## Ga4Al3PAs6 [R3m, #160], pressure: 6 GPa
PBEsol results
volume: 20.9 Å³ per atom